Computed values

When the reaction O-H* + Mn(iPr-amd)2 → O-Mn(iPr-amd)* + HiPr-amd (first ligand exchange; iPr-amd = N,N'-diisopropylacetamidinato) on α-phase Al₂O₃(0001) surface after hydroxylation, with an areal density of bridging OH of 15.3 nm⁻² (1.37 nm² cell) is calculated with r²SCAN+rVV10 (remark: crowded by its periodic images), the Bader partial charge of the reacting hydrogen atom at the transition state is 0.54 e and the Bader partial charge of the reacting manganese atom at the transition state is 1.47 e.